| Compound | System | Method | Remark | log k (base 10, k in s⁻¹) for the surface reaction from the adsorbed state at 250 °C |
|---|---|---|---|---|
| a-SiO$_{2}$ (4.1 OH/nm²) | reaction CF3C2H4SH → C3H4F3S* + H* (by S-H scission, opening one of the surface's Si-O bonds), surface cell area 1.45 nm², p = 10 Pa | transition-state theory on HSE06-D3(BJ)//r2SCAN+rVV10 | r2SCAN+rVV10 missed its lab check on sticking probabilities; a lower path may exist; one patch of a glass that a learned potential made; the slab has a lower form; with estimated vibrations | -2.0 |